DFT results

* BaZrSn2O6 (space group P4mm): MACE-MPA-0 (machine-learned potential) formation enthalpy -2.41 eV/atom
* Al3InPSb3 (space group #160): PET-OMAD-S (machine-learned potential) formation enthalpy -0.15 eV/atom
* fergusonite NbCeO4: SOGGA (remark: doubtful: it includes the strain energy of another functional's geometry) formation enthalpy -3.08 eV/atom
* CsVCl6 (cesium vanadium chloride) (space group #166): SevenNet-0 (machine-learned potential) formation enthalpy -1.36 eV/atom
* TiTe2 (titanium telluride) (space group #12): SevenNet-0 (machine-learned potential) (remark: doubtful: it includes the strain energy of another functional's geometry) formation enthalpy -0.74 eV/atom [experiment: TiTe2 (P-3m1): formation enthalpy -50.9 kcal/mol, or -0.736 eV/atom]
* C16H16N2S4 (space group #2): rVV10 formation enthalpy -0.06 eV/atom
* InGaTe3 (indium gallium telluride) (space group #194): GGA-PBEsol formation enthalpy -0.07 eV/atom
* TiMnIrSn intermetallic (space group #216): HSE formation enthalpy -0.28 eV/atom
* Cd3NbAu4 intermetallic (space group #123): HSE formation enthalpy -0.18 eV/atom
* MgFeRh4Al2 intermetallic (space group #123): optB88-vdW (remark: doubtful: it includes the strain energy of another functional's geometry) formation enthalpy -0.73 eV/atom
* PdSn3P4 (space group I-42m): r²SCAN formation enthalpy -0.11 eV/atom
* MgIr2O6 (magnesium iridium oxide) (space group #65): MACE-MPA-0 (machine-learned potential) formation enthalpy -1.31 eV/atom